amorphous form of InGaZnO4, O atom (bonded to 3 In and 1 Zn; 2.61 Å from the defect) at an O vacancy (charge 0; the missing O was bonded to 3 In and 1 Ga; nearest metals Ga at 1.4 Å, In at 1.9 Å, In at 2.2 Å, In at 2.6 Å and Ga at 3.4 Å)
functional: LAK on r²SCAN geometries
remark: such values missed their lab check; a learned potential made the glass
quadrupole coupling C_Q of ¹⁷O: 1.42 MHz